{"compound": "YSc3S4", "space_group": "Pm-3m", "method": "GGA-PBEsol", "volume [Å³/atom]": 18.0}
{"compound": "Sr2ZnTe2F2", "space_group": "P-4m2", "method": "DD-RSH-CAM", "calculated smallest direct gap [eV]": 3.298}
{"compound": "Ga3InP3Sb", "space_group": "Amm2", "method": "GGA-PBEsol", "lowest optical phonon at the zone centre (negative if imaginary) [cm⁻¹]": 49.01}
{"compound": "Zr4CN3", "space_group": "R-3m", "system": "at p = 6 GPa", "method": "GGA-PBEsol", "calculated band gap [eV]": 0.00}
{"compound": "SnGeSi", "space_group": "P3m1", "system": "biaxial ε_∥ = -2%, (0001) plane", "method": "r²SCAN", "strain normal to the (0001) plane [%]": 0.859}
{"compound": "CaHOF", "space_group": "R3m", "system": "biaxial ε_∥ = -0.8%, (0001) plane", "method": "r²SCAN+D4", "energy relative to the unstrained cell [meV/atom]": 0.728, "mean in-plane stress, positive in tension [GPa]": -1.081}
{"compound": "Ba3AlO", "space_group": "Pm-3m", "method": "PET-OMAD-S (machine-learned potential)", "bulk modulus [GPa]": 34}
{"compound": "BeAg2SnTe4", "space_group": "I-42m", "method": "r²SCAN", "remark": "without LO-TO splitting", "highest zone-center phonon frequency [cm-1]": 441}